Computed values

r2SCAN+rVV10 predicts that Sr₃Au₄Bi₄ in Immm, No. 71 has a heat of formation of -0.61 eV per atom.

r2SCAN+rVV10 predicts that SrYAuSe₃ in P2₁/m, No. 11 has a heat of formation of -1.70 eV per atom.